PBEsol on r2SCAN geometries run on free-standing single-layer graphene, one impact of a neutral 5 eV F atom, incident along the normal, aimed at a point 0.1 Å from the highest C atom, on a line that passes 0.10 Å from C at the top and 1.36 Å from C at the top, slab at 0 K, at the moment of the greatest force on the projectile (remark: not checked against measurements; one trajectory, not a mean) finished: potential energy relative to the slab at rest and the projectile at infinity = 2.51 eV
HSE06-D3(BJ)//r2SCAN+rVV10 run on CuCl bulk phase [F-43m], etch reaction CuCl(s) + 2 SMe2(g) → CuCl(SMe2)2(g) (remark: only r2SCAN+rVV10 has a lab check's verdict) finished: overall reaction energy per removed atom = 0.19 eV
HSE06 (relaxed in HSE06) run on O_i in a-In-Ga-O (In:Ga = 3:1), avg. over sites (remark: a learned potential made the glass; not checked against measurements; it may sooner change its charge at most sites; a lower hop is often missed) finished: lowest single-hop barrier (charge 0, the O-O bond passes to another pair of O) = 1.46 eV
RPBE on r2SCAN geometries run on cubic PtAl₂ [Fm3̄m, no. 225], W on the Pt site (remark: not checked against measurements) finished: W impurity formation energy, referenced to bulk W and bulk Pt = 4.78 eV
G0W0@ωB97X-D3(BJ)//ωB97X-D3(BJ) run on gaseous Mo(EtCp)(CO)2(NO), name: dicarbonyl(ethylcyclopentadienyl)(nitrosyl)molybdenum (remark: not checked against measurements) finished: binding energy of occupied level 7 counted down from the HOMO, degenerate levels counted once = 14.1 eV, binding energy of occupied level 8 counted down from the HOMO, degenerate levels counted once = 14.6 eV, binding energy of occupied level 9 counted down from the HOMO, degenerate levels counted once = 14.9 eV, binding energy of occupied level 10 counted down from the HOMO, degenerate levels counted once = 15.1 eV, binding energy of occupied level 11 counted down from the HOMO, degenerate levels counted once = 15.4 eV, binding energy of occupied level 12 counted down from the HOMO, degenerate levels counted once = 15.9 eV
PBEsol ΔSCF on r2SCAN geometries run on TiN(111)/Hf₀.₅Zr₀.₅O₂ (orthorhombic)/TiN(111) + 5.6 O/nm², Ti atom (bonded to 3 N at 2.00 to 2.18 Å, 3 O at 2.17 to 2.66 Å and 1 F at 2.41 Å; bonded to the added F; in the electrode's outer plane that the polarization points towards) at interstitial F (1.6 Å into the electrode from the electrode's outer plane that the polarization points towards) in a stack (remark: atoms' shifts narrowly missed their lab check; one small model of the interface; the oxide has a head-to-head domain wall; includes a wider rearrangement of the stack; atoms move off their sites; the defect has rebonded away from its first site) finished: defect-induced shift in the Ti 2p binding energy of the same atom = 0.17 eV, Ti 2p initial-state shift referenced to the same atom without the defect = 0.16 eV, Ti 2p ΔBE, final-state part (with defect minus without, same atom) = 0.01 eV
DD-r2SCAN run on rutile TiO₂, Tc on the Ti site, net magnetization 3 μB (q = 0), 2 μB (q = -1) (remark: depends on the cell's size; the host also self-traps holes; such values missed their lab check) finished: emission FWHM at 0 K for hole capture in charge state -1 = 0.50 eV
DFT (r2SCAN) run on an extra Rh atom in amorphous TiO2, charge +1, mean over cells' lowest sites (remark: a learned potential made the glass) finished: Bader charge on the Rh atom = 0.69 e, total magnetization = 0.0 μB
HSE06 on r2SCAN geometries run on non-crystalline In-Zn oxide of metal composition In:Zn = 1:1, O atom (bonded to 3 In and 1 Zn; 3.58 Å from the defect) at an O vacancy with one H 2.3 Å away (charge -1; as H on metal; the missing O was bonded to 1 In and 3 Zn; the metals nearest to the vacant site are In at 1.5 Å, Zn at 1.7 Å, Zn at 1.9 Å, Zn at 2.4 Å and Zn at 3.4 Å) (remark: such values missed their lab check; a learned potential made the glass; it may ionize in a larger cell; metals trap two of the electrons, and in HSE06 such forms are almost never as stable as charge +1) finished: C_Q(¹⁷O) = 2.54 MHz
HISS + transition-state theory with a kT/h prefactor run on SiO2 on Si(001) (model 3), Si dangling bond (backed by three Si, a centre of the Pb family) near the interface, 0.9 Å into the Si from interface 1, total charge 0, reaction: Si-H + HF → Si-F + H2 (remark: one path at one site in one model; the products have a lower arrangement; not checked against measurements) finished: log10(k_rev/s⁻¹) with zero-point energy correction at 125 °C = -13.6, log10(k_rev/s⁻¹) with zero-point energy correction at 400 °C = -2.5
r2SCAN+rVV10 run on adsorbate-free Ru(0001), band of the skeletal bend at CH2 bonded to C and two Ru (mixed with the symmetric Ru-C stretch of CH2 bonded to C and two Ru; one mode per cell) at the reacting site after the step Et* → CH2=CH2* + H* (earlier: Et is adsorbed alone), slab model with a cell area of 1.0 nm² (remark: the product may have lower forms) finished: weight of the assigned motion in the band = 42 %
HSE06-D3(BJ)//r2SCAN+rVV10 run on amorphous SiO2 with 4.1 OH per nm², reaction (O)2Ta(NMe2)3* + H2O → (O)2Ta(NMe2)2(OH)* + HNMe2 (co-reactant's ligand exchange; following O-H* + Ta(NMe2)5 → O-Ta(NMe2)4* + HNMe2 and then O-H* + O-Ta(NMe2)4* → (O)2Ta(NMe2)3* + HNMe2; the grafted Ta is bonded to two O of the surface), 1.45 nm² cell (remark: not checked against measurements; one patch of a glass that a learned potential made) finished: reactant adsorption energy (negative if bound) = -0.75 eV, ΔE from infinitely separated reactants to infinitely separated products = -0.31 eV, net energy change for adsorption plus surface reaction, starting from separated reactants and excluding product desorption = -1.27 eV, energy of desorption of the volatile reaction product = 0.96 eV
r2SCAN+rVV10 run on Si(110) surface with each topmost Si atom bonded to one H atom, etch step (*Si)(*SiH)2SiH → the surface without it + SiH2(g) (SiH2 leaving, with its neighbour's H), lateral cell size: 1.25 nm² (remark: its k-points omit Γ, so the gap may be too wide) finished: energy of the highest occupied state of the initial slab, referenced to vacuum = -5.31 eV, lowest unoccupied level of the slab relative to the vacuum level before reaction = -3.23 eV
BEEF-vdW + harmonic transition-state theory on rescaled rev-vdW-DF2 geometries and vibrations run on outward diffusion of H at the Cu(100) surface, the most weakly bound atom of an adsorbed layer of 10.2 H atoms/nm² (6 per cell), with the others left on the surface, from its most stable site up to 2.15 Å deep to that on the surface, no tunneling (remark: not checked against measurements; a host atom moved far off its site; metastable, as a structure with another adatom moved lies lower; rough, as the saddle is mainly a motion of other atoms; the saddle leads to a state with another adatom moved; almost no barrier, so only a formal rate) finished: common logarithm of the first-order rate constant (s⁻¹) at 200 °C = 13.0, common logarithm of the first-order rate constant (s⁻¹) at 300 °C = 13.1, common logarithm of the first-order rate constant (s⁻¹) at 400 °C = 13.1
LAK on r2SCAN geometries run on non-crystalline In-Ga oxide of metal composition In:Ga = 1:1, In atom (bonded to 5 O; 3.74 Å from the defect) at an O vacancy (charge +2; the missing O was bonded to 2 In and 1 Ga; nearest metals In at 2.3 Å, In at 2.4 Å, Ga at 3.3 Å, In at 3.4 Å and In at 3.6 Å) (remark: such values missed their lab check, which had only other elements; a learned potential made the glass) finished: C_Q(¹¹⁵In) = 131 MHz
ωB97X-D3(BJ) run on the transition state of the gas-phase protolysis ZrCl4 + (CH3)3CNH2 → Zr((CH3)3CNH)Cl3 + HCl, singlet path finished: interatomic distance R(Zr-Cl) of the cleaving bond = 3.14 Å, Zr-Cl Mayer bond order (breaking bond) = 0.22, interatomic distance R(H-N) of the cleaving bond = 2.37 Å, H-N Mayer bond order (breaking bond) = 0.00, distance between the Zr and N atoms of the bond being made = 2.00 Å, Mayer bond order (MBO) of the Zr–N bond being formed = 1.05